Simulation summary

compound	system	functional	remark	O contribution to the valence band maximum	O contribution to the conduction band minimum	Mg contribution to the conduction band minimum
rock-salt MgO co-substituted on the Mg site by 1 Sc and 1 Li in 16 formula units	most stable of the configurations tested, unstressed I4/mmm structure	r2SCAN+rVV10	not checked against measurements	0.98	0.50	0.47